First-principles data

r2SCAN meta-GGA gives La_Ba in rhombohedral Cr2Ba3S6 in R-3c, No. 167 (1 in every 12 substituted) (remark: not the ground state) a total magnetic moment per cell of 25 Bohr magnetons and a highest spin moment of any atom of 3.558 Bohr magnetons.
r2SCAN+D3(BJ)-ATM predicts that As_Te in triclinic AlGaZnSe3Te in P1, No. 1 (1 in every 5 substituted) has a total magnetic moment per cell of 1 Bohr magnetons and a highest spin moment of any atom of 0.421 Bohr magnetons.
PBEsol+SOC predicts that neutral V_Ga (site 2 of 2) in trigonal Al3Ga2InP6 in P3m1, No. 156 (supercell of 48 atoms) (remark: doubtful: the moment doesn't fit the electron count, so bands are partly filled on this k-mesh) has a total magnetic moment per cell of 1.171 Bohr magnetons, a highest spin moment of any atom of 0.244 Bohr magnetons and a maximum absolute local orbital moment of 0.001 Bohr magnetons.
DFT-LDA predicts that neutral Se_Tl in rhombohedral TlLaSe2 in R-3m, No. 166 (supercell of 28 atoms) has a total magnetic moment per cell of 3 Bohr magnetons and a highest spin moment of any atom of 1.921 Bohr magnetons.
r2SCAN+rVV10 gives N_O (site 6 of 12) in gamma-MoCuO4 in P-1, No. 2 (1 in every 24 substituted) a total magnetic moment per cell of 5 Bohr magnetons and a highest spin moment of any atom of 0.690 Bohr magnetons.
r2SCAN meta-GGA predicts that Co_Ag in trigonal Ag2KRbTe2 in P-3m1, No. 164 (1 in every 8 substituted) has a total magnetic moment per cell of 2 Bohr magnetons and a highest spin moment of any atom of 1.937 Bohr magnetons.
r2SCAN meta-GGA gives Mn substituting for B in Mg3BN3 in P63/mmc (1 in 6) a total magnetic moment per cell of 4 Bohr magnetons and a highest spin moment of any atom of 3.107 Bohr magnetons.
r2SCAN meta-GGA predicts that Pb_In (next to 1 As and 3 P) in trigonal Ga4In2PAs5 in P3m1, No. 156 (25% Pb doping) (remark: doubtful) has a total magnetic moment per cell of 0.444 Bohr magnetons and a highest spin moment of any atom of 0.114 Bohr magnetons.
r2SCAN meta-GGA predicts that Ge_O (2-fold site) in beta-MoZnO4 (6.25% Ge doping) has a total magnetic moment per cell of 2 Bohr magnetons.
r2SCAN meta-GGA gives Zn_Si in orthorhombic MgSiN2 in Pna2_1, No. 33 (1 in every 8 substituted) a total magnetic moment per cell of 2 Bohr magnetons and a highest spin moment of any atom of 0.383 Bohr magnetons.
HSE06 hybrid DFT gives Mg substituting for Pt in L12 MnPt3 in Pm-3m (1 in 24) (remark: doubtful: the cells may be in different spin or electronic states, so their differences needn't come from the stated change) a total magnetic moment per cell of 38.12 Bohr magnetons.
HSE06 hybrid DFT gives neutral B_i in cubic AlV4Se8 in F-43m, No. 216 (supercell of 26 atoms) (remark: doubtful) a total magnetic moment per cell of 7 Bohr magnetons and a highest spin moment of any atom of 2.059 Bohr magnetons.
HSE06 hybrid DFT predicts that a neutral B vacancy in GaAl2BP4 in P3m1 (32-atom cell) has a total magnetic moment per cell of 1 Bohr magnetons and a highest spin moment of any atom of 0.221 Bohr magnetons.
DFT (PBEsol) gives Ti_Cu in cubic CuBC4N4 in P-43m, No. 215 (1 in every 4 substituted) a total magnetic moment per cell of 1 Bohr magnetons and a highest spin moment of any atom of 0.477 Bohr magnetons.
DFT (PBEsol) gives neutral V_I (site 4 of 4) in monoclinic AlTlI4 in P2_1/c, No. 14 (supercell of 24 atoms) a total magnetic moment per cell of 1 Bohr magnetons and a highest spin moment of any atom of 0.258 Bohr magnetons.
HSE06 hybrid DFT gives Li_Pd (site 2 of 2) in TiAl3-type Pd3V (1 in every 24 substituted) (remark: doubtful) a total magnetic moment per cell of 18.48 Bohr magnetons.
DFT (PBEsol) gives I_Cl (site 1 of 3) in monoclinic MnCaCsCl6 in C2, No. 5 (1 in every 18 substituted) a total magnetic moment per cell of 12 Bohr magnetons and a highest spin moment of any atom of 3.614 Bohr magnetons.
r2SCAN meta-GGA predicts that Mo_V (site 1 of 4) in triclinic V2O3F3 in P1, No. 1 (1 in every 12 substituted) has a total magnetic moment per cell of 7 Bohr magnetons and a highest spin moment of any atom of 0.772 Bohr magnetons.
r2SCAN meta-GGA predicts that Bi substituting for Mg in Mg2AgInS4 in I-42m (1 in 10) (remark: doubtful: the moment doesn't fit the electron count, so bands are partly filled on this k-mesh) has a total magnetic moment per cell of 0.750 Bohr magnetons and a highest spin moment of any atom of 0.197 Bohr magnetons.
r2SCAN meta-GGA predicts that neutral V_In (site 5 of 6) in monoclinic GaIn6NAs6 in Cm, No. 8 (supercell of 42 atoms) (remark: doubtful) has a total magnetic moment per cell of 0.375 Bohr magnetons and a highest spin moment of any atom of 0.100 Bohr magnetons.
HSE06 hybrid DFT predicts that a neutral Cs vacancy in Cs2MgPb in Cmcm (32-atom cell) has a total magnetic moment per cell of 1 Bohr magnetons and a highest spin moment of any atom of 0.114 Bohr magnetons.
rVV10 predicts that neutral Va_Mo in trigonal MoWV2Te8 in P3m1, No. 156 (supercell of 48 atoms) (remark: doubtful: the cell isn't fully relaxed) has a total magnetic moment per cell of 7.764 Bohr magnetons and a highest spin moment of any atom of 1.041 Bohr magnetons.
DFT (PBEsol) gives P_S (next to 6 Sr) in tetragonal CaSr3S4 in P4/mmm, No. 123 (1 in every 16 substituted) a total magnetic moment per cell of 1 Bohr magnetons and a highest spin moment of any atom of 0.562 Bohr magnetons.
DFT (PBEsol) gives K_Ca in titanite-type CaGe2O5 in C2/c, No. 15 (1 in every 4 substituted) a total magnetic moment per cell of 1 Bohr magnetons and a highest spin moment of any atom of 0.331 Bohr magnetons.
WC gives a neutral Co-on-Sr antisite in Sr2CoReO6 in P21/c (40-atom cell) (remark: not the ground state) a total magnetic moment per cell of 11 Bohr magnetons and a highest spin moment of any atom of 2.382 Bohr magnetons.
DFT (PBEsol) gives neutral Cr_Se in orthorhombic CrAsSe in Pca2_1, No. 29 (supercell of 24 atoms) (remark: doubtful) a total magnetic moment per cell of 20.01 Bohr magnetons and a highest spin moment of any atom of 3.115 Bohr magnetons.
DFT (PBEsol) predicts that Fe_As (8-fold site) in monoclinic NbAs2 in C2/m, No. 12 (1 in every 24 substituted) has a total magnetic moment per cell of 1.007 Bohr magnetons and a highest spin moment of any atom of 2.054 Bohr magnetons.
DFT (PBEsol) predicts that Au_Nb in M-NbGdO4 (1 in every 4 substituted) has a total magnetic moment per cell of 28 Bohr magnetons and a highest spin moment of any atom of 6.855 Bohr magnetons.
DFT (PBEsol) gives neutral Al_Sb in tetragonal Al5P4Sb in I-4, No. 82 (supercell of 40 atoms) a total magnetic moment per cell of 2 Bohr magnetons and a highest spin moment of any atom of 0.348 Bohr magnetons.
rVV10 predicts that Sc_Mo (site 3 of 4) in monoclinic Mo4WS8Se2 in Cm, No. 8 (1 in every 12 substituted) (remark: doubtful: it relaxed to a cell whose proportions differ from the given one's by over 8%) has a total magnetic moment per cell of 0.223 Bohr magnetons and a highest spin moment of any atom of 0.049 Bohr magnetons.
DFT (PBEsol) predicts that Pt_Li in rhombohedral FeLa2LiO6 in R-3, No. 148 (1 in every 4 substituted) (remark: not the ground state; doubtful: the moment doesn't fit the electron count, so bands are partly filled on this k-mesh) has a total magnetic moment per cell of 14.34 Bohr magnetons and a highest spin moment of any atom of 2.859 Bohr magnetons.
AM05 predicts that a neutral Hf interstitial in Cs2HfBrI5 in I4mm (36-atom cell) has a total magnetic moment per cell of 2 Bohr magnetons and a highest spin moment of any atom of 0.990 Bohr magnetons.